* the gas-phase reaction MoF3(OH)2 → MoF2(OH)2 + F: r2SCAN-D4//PBE0-D3(BJ) reaction enthalpy for bond cleavage at 298 K 457.1 kJ mol⁻¹
* 1L-MoSe2 on polar 1L-Ga2Se3 (α-In2Se3 type), 2×2 on √3×√3 cells, rotated by 30°, the polar layer strained to fit, as the polar layer's dipole switches from away from MoSe2 to toward it: r2SCAN+rVV10 (remark: not checked against measurements) energy change ΔE 0.88 meV/Å^2, shift of the electrostatic potential in the vacuum above relative to that in the vacuum below 2.416 V, shift in VB offset, MoSe2 VB top minus polar-layer VB top -1.175 eV, change in the average electrostatic potential at the MoSe2 atoms relative to that at the polar-layer atoms 1.166 V
* the reaction CH3C(CH2)CHC(CH3)CH2O* + O* → CH3C(CH)CHC(CH3)CH2O* + OH* on Ru(10-11): rev-vdW-DF2 (remark: not checked against measurements) surface reaction energy ΔE, each adsorbate in its own cell 0.05 eV
* gas-phase dissociative electron attachment e⁻ + AlMe3(NH3) → AlMe2(NH3)⁻ + CH3: B2GP-PLYP-D3(BJ)//ωB97X-D3(BJ) (remark: not checked against measurements) thermodynamic threshold (T = 0 K) 3.37 eV
* Si(111) with one H bonded to every outermost Si atom, etch step (*Si)SiH2F + HCl(g) → *SiH + SiH2ClF(g) (HCl breaking the last Si-Si back bond), 1.15 nm² cell: ωB97M-V//r2SCAN+rVV10 (remark: not checked against measurements) energy of adsorption before the reaction step (negative if bound) -0.22 eV, reaction energy ΔE = E(separated products) − E(separated reactants) -0.84 eV, E(adsorbed products) − E(separated reactants) -1.05 eV, product desorption energy 0.21 eV
* amorphous 2:1:2 indium-gallium-zinc oxide, Zn atom (bonded to 4 O at 1.92 to 2.08 Å), defect-free, quenched sample 2: HSE06 on r2SCAN geometries (remark: such values missed their lab check; a learned potential made the glass) ⁶⁷Zn quadrupolar coupling constant C_Q -17.7 MHz
* coherent epitaxial film of In0.5Al0.5As on the (001) surface of In0.5Ga0.5As, mean line of the regular In atoms inside the In0.5Ga0.5As in a stack: HSE06 ΔSCF (remark: one small model of the interface; the alloy is an ordered stand-in) E_B(In 3d, solid, from In0.5Ga0.5As VBM) − E_B(In 3d, InCl3 gas, from E_vac) -9.51 eV
* the gas-phase dissociative ionization e⁻ + GeMe3(OAc) → GeMe2(OAc) + CH3⁺ + 2 e⁻: B2GP-PLYP-D3(BJ)//ωB97X-D3(BJ) (remark: not checked against measurements) thermodynamic threshold (T = 0 K) 13.22 eV
* AlN, nearest-neighbor H_i–V_Al pair, charge -2, Cs symmetry, local vibrational mode: the 2nd highest of 3, a bend or wag of H across its bond to N: PBEsol at r2SCAN's lattice mode frequency (harmonic) 981 cm^-1
* reaction SiC* → C* + Si* on Si-terminated MnP-type RhSi(011) (axes b < a < c): harmonic transition-state theory on rev-vdW-DF2 (remark: this method missed its lab check on barriers) log₁₀(k_−1/s⁻¹), reverse step, per site with θ = 1 for each reacting adsorbate, T = 300 °C 10.0
* the 180° domain wall on (10-10) in wurtzite Al0.741Mg0.130Zr0.130N, the zigzag inversion boundary IDB*, one random arrangement of 216 sites: r2SCAN on r2SCAN+rVV10 geometries (remark: not checked against measurements) γ_DW 161 mJ/m², mean barrier for uniform one-step translation of the domain wall without kinks or nuclei 338 mJ/m²
* GaN, point defect Pt_i, charge 0: DFT-r2SCAN Bader partial charge q on one nitrogen atom lying 2.0 Å from the defect center -1.46 e, Bader partial charge q on one nitrogen atom lying 2.1 Å from the defect center -1.46 e, Bader partial charge q on one gallium atom lying 2.2 Å from the defect center 1.34 e, mean QTAIM charge q(Ga) of 2 atoms 2.5 Å from the centre of the defect 1.60 e, Bader partial charge q on one nitrogen atom lying 2.5 Å from the defect center -1.58 e, mean QTAIM charge q(Ga) of 2 atoms 2.6 Å from the centre of the defect 1.62 e
* P-4m2 Si3Ge doped with 1.5×10²¹ cm⁻³ Bi (4.17% of the Si sites), ordered alloy, periodic array of neutral dopants, site beside 2 Si and 2 Ge, at the undoped r2SCAN lattice, site symmetry mm2, no spin-orbit coupling: DFT-r2SCAN (remark: not checked against measurements; another form is close in energy, and other methods may prefer it) energy of the conduction valley at 0.33 of the way from Γ to Z relative to the band edge (undoped host) 0.189 eV, change on doping in the energy of the conduction valley at 0.33 of the way from Γ to Z relative to the band edge -0.091 eV
* fluorinated β-phase Ga2O3(010) with 11.6 F per square nanometre, reaction Ga(HCOO)3* → Ga vacancy + Ga(HCOO)3(g) at a top Ga atom (originally bonded to 3 F and 2 O), 1.37 nm² cell: rev-vdW-DF2//r2SCAN+rVV10 (remark: not checked against measurements; a state may be metastable; the surface is metastable, as it has a lower form) ΔE_des of the etch product 4.55 eV
* NH3 + Cl → NH2 + HCl reaction with all species adsorbed on Al/Ni-terminated NiAl(110): optB88-vdW//rev-vdW-DF2 (remark: the same calculation in rev-vdW-DF2 missed its lab check) transition-state energy relative to the separately adsorbed reactants 1.43 eV
* low-density amorphous InGaZnO4 (5.24 g/cm³), O atom (of a hydroxyl; neighbours Zn at 2.03 Å (which has 4 O), Zn at 2.08 Å (4 O), Zn at 2.10 Å (4 O); H at 0.966 Å; 0.97 Å from the defect) at interstitial H (charge +1; as a hydroxyl; nearest metals Zn at 2.7 Å, Zn at 2.7 Å, Zn at 2.7 Å, Zn at 3.5 Å and In at 3.8 Å): HSE06 on r2SCAN geometries (remark: such values missed their lab check; a learned potential made the glass) nuclear quadrupole coupling constant C_Q of ¹⁷O -6.44 MHz, η (EFG) 0.20